crystal & system & theory & remark & result \\
\hline
layered hexagonal GaN alloyed with Mg and Hf (4.17% and 4.17% of the cation sublattice, respectively), flat layers imposed & stress-free, one quasi-random Ga44Mg2Hf2N48 cell & r2SCAN+rVV10 & - & N effective coordination number 3.6; mean N bond length 1.955 angstrom \\
amorphous In-Ga-Zn oxide (In:Ga:Zn = 5:1:6) & In atom (bonded to 4 O; to 5 O without the defect; 2.45 Å from the defect) at an O vacancy (charge 0; the missing O was bonded to 2 In and 2 Zn; nearest metals Zn at 2.1 Å, In at 2.3 Å, Zn at 2.3 Å, In at 2.5 Å and Zn at 2.9 Å) & r2SCAN & such values missed their lab check, which had only other elements; a learned potential made the glass; it may ionize in a larger cell & nuclear quadrupole interaction constant C_Q(¹¹⁵In) 367 MHz; quadrupole asymmetry parameter η 0.43 \\